Computed values

Q: What does PET-OMAD-S (machine-learned potential) give for HfZnIn2 (P4/mmm, no. 123)?
A: The formation enthalpy is -0.18 eV atom⁻¹.

Task: estimate the DFT-r2SCAN result for ThSeF2 (Pmmn, no. 59).
Answer: theoretical minimum direct band gap 2.557 eV

Task: estimate the DFT-PBEsol result for SrC2-I ((110) plane strained biaxially by +2.4%, remaining dimensions unchanged).
Answer: energy relative to the unstrained structure 7.999 meV atom⁻¹ and ⟨σ∥⟩ (tension positive) 3.356 GPa

Task: estimate the PET-OMat-S (machine-learned potential) result for CaIrPtO6 (P312, no. 149) (remark: without LO-TO splitting).
Answer: maximum zone-center phonon frequency (no LO-TO splitting) 641 cm-1